Calculated properties

Ba₃SrSb₂O₉ (P1̄), electrons in the conduction band; HSE06 + spin-orbit coupling; Seebeck coefficient at 900 K (doping 1e+18 per cm³) -523 μV/K; Seebeck coefficient at 900 K (doping 1e+19 per cm³) -327 μV/K; Seebeck coefficient at 900 K (doping 1e+20 per cm³) -145 μV/K
MgRuO₄ (P2/c), at 600 K; DFT-r2SCAN; cubic forces at classical thermal displacements percent of harmonic 22; four phonon percent of heat carrying phonons scattering 10; tunnelling percent of conductivity 14